Calculated properties

According to r2SCAN, InOsO4 (space group P21/c) has a CBM effective mass of 1.50 m_0.

According to r2SCAN+rVV10, AuAsTe2 (space group P2) has a CBM effective mass of 0.33 m_0.

At the r2SCAN level, MgAs2O6 (space group P-31m) shows a CBM effective mass of 0.40 m_0.

At the r2SCAN level, RbLa2Ti2NbO10 (space group P4mm) shows a CBM effective mass of 0.63 m_0.

At the r2SCAN+rVV10 level, Na2CeUTe4 (space group P2/m) shows a CBM effective mass of 3.50 m_0.

At the r2SCAN level, Pm(SeO3)F (space group P21/m) shows a CBM effective mass of 2.10 m_0.

According to r2SCAN+rVV10, C2H6N2O (space group P212121) has a CBM effective mass of 12.00 m_0.

At the r2SCAN level, monazite-type CaSO4 (space group P21/c) shows a CBM effective mass of 0.53 m_0.